Simulation summary

At the RPBE level, an isolated Pt adatom on Co(0001) under 1.5% biaxial compressive strain (remark: the same calculation in r2SCAN+rVV10 missed its lab check on metal adatoms) shows an adsorption energy from the free atom (negative if bound) of -4.348 eV. At the RPBE//r²SCAN+rVV10 level, the reaction NH2(surface) + 1/2 Cl2(g) → Cl(surface) + 1/2 N2(g) + H2(g) on β-Si3N4(10-10) with 4.5 NH2 and 4.5 NH per nm², after replacing 1.5 NH2 per nm² by Cl (1.32 nm² cell) (remark: not checked against measurements) shows a mean reaction energy (from zero up to this coverage) of -0.41 eV. According to rev-vdW-DF2, the decomposition of surface-bound SiH3CH3 to surface-bound SiH2CH3 and H on Si-terminated MnP-type RhSi(011) (b < a < c) bearing a Rh precoverage of 20.2 per nm² (1.58 nm² surface supercell) (remark: this method missed its lab check on clean surfaces' barriers; the saddle has no imaginary mode on a rigid slab; the saddle is mainly another motion than the bond's breaking; further bonds break past the saddle; it binds differently on the clean surface) has an energy of the transition state less that on the clean surface, both relative to the gas of -0.76 eV. According to r²SCAN+rVV10, the reaction NH3 → NH2* + H* (dissociative adsorption) on single-layer h-BN (1.35 nm² surface cell) (remark: this method missed its lab check on barriers) has an activation barrier (from the adsorbed state) of 1.80 eV, a transition-state energy (relative to the separated reactants) of 1.66 eV, a reverse barrier of 0.09 eV and an overall barrier (largest rise from any state to a later one) of 1.80 eV.